First-principles data

Zr4CN3 (Pm-3m) / GGA-PBEsol / atomic volume 12 Å3/atom
La4N2Se3 (Pnnm) / r²SCAN+SOC (remark: doubtful: it includes the strain energy of another functional's geometry) / enthalpy of formation -2.1 eV atom⁻¹
MnP-type NiSi (Pnma), neutral Ni vacancy, 32-atom cell, Ni-rich / r²SCAN (remark: doubtful: it includes the strain energy of another functional's geometry) / defect formation energy 2.2 eV
Cu2MnSn (Cmcm) / WC / total magnetic moment per atom 0.8 μB/atom; vs lab value: Cu2MnSn (Fm-3m): saturation moment per atom 1.02 μB (printed as average moment per Mn atom)